Calculated properties

With LAK with a full core hole on r²SCAN geometries, we obtain for an O atom (neighbours Zn at 1.87 Å (which has 4 O), Ga at 1.90 Å (5 O), In at 2.12 Å (6 O)) in a-InGaZnO₄ cooled at a rate of 3 × 10¹² K/s (pristine structure from quench run 3, 1 eV line broadening, absolute energy scale set by the measured peak of ZnO) (remark: such values missed their lab check; a learned potential made the glass) an oxygen K-edge XAS onset (0.25 Mb cross-section threshold) of 531.77 eV, an O K-edge XAS centroid (528–548 eV) of 538.73 eV, an energy of the 1st of 4 peaks in the oxygen K-edge X-ray absorption spectrum of 533.5 eV, an absorption peak position E_peak at the O K edge (peak 2 of 4) of 537.4 eV, an O K-edge XAS peak energy E_peak (3rd of 4) of 542.2 eV and an O K-edge XANES peak energy (peak 4 of 4) of 546.6 eV.